Simulation summary

## Na3LiBi2O6 in C2/m, No. 12
r2SCAN shifted to the HSE06 gap results
calculated absorption threshold measured from the band-gap energy: 0.04 eV
direct-transition absorption onset at α = 10 × 10⁴ cm⁻¹: 0.92 eV
coefficient of direct absorption for 589 nm light: 0.077 per μm
photovoltaic efficiency limit of a 0.5 μm film from direct optical transitions: 18.6 %

## K2TiF6 in P6_3mc, No. 186
r2SCAN shifted to the HSE06 gap results
direct-transition absorption onset at α = 1 × 10⁴ cm⁻¹: 7.23 eV
calculated absorption threshold measured from the band-gap energy: 0.02 eV
direct-transition absorption onset at α = 10 × 10⁴ cm⁻¹: 7.51 eV
coefficient of direct absorption for 589 nm light: 0.00 per μm
photovoltaic efficiency limit of a 0.5 μm film from direct optical transitions: 0.0 %

## MgV4O10 in P-1, No. 2
r2SCAN+U results
hole mass 2° off the c-axis: 4.8 mₑ

## RbMgBO3 in P213
r2SCAN results
splitting of the top two valence bands: 0.00 eV

## TiRu4Sn3 in I4/mmm
r2SCAN results
Drude plasma frequency: 2.51 eV
rms Fermi velocity ⟨v_F²⟩^(1/2): 6.00 ×10⁵ m/s
λ × ρ0: 50.9 ×10⁻¹⁶ Ω m²
plasma frequency along the direction where it is lowest: 1.88 eV
maximum Drude plasma frequency: 2.77 eV
resistivity × MFP along the best axis: 43.5 ×10⁻¹⁶ Ω m²

## NbCoB in P-62m, No. 189
r2SCAN results
Fermi-level density of states: 0.34 per eV per atom

## Mn2IrGe in P4/mmm, No. 123
r2SCAN results
absolute local spin moment on Mn including SOC: 3.68 μ_B

## CaLa5Sn3 in P6_3/mcm, No. 193
r2SCAN results
principal EFG component Vzz at the Ca site: -0.18 ×10²¹ V/m²
Ca quadrupolar asymmetry parameter ηQ: 0.00
magnitude of CQ(Ca): 0.175 MHz
maximum calcium nuclear quadrupole resonance (NQR) frequency: 0.037 MHz
principal EFG component Vzz at the Sn site: -4.48 ×10²¹ V/m²
Sn quadrupolar asymmetry parameter ηQ: 0.12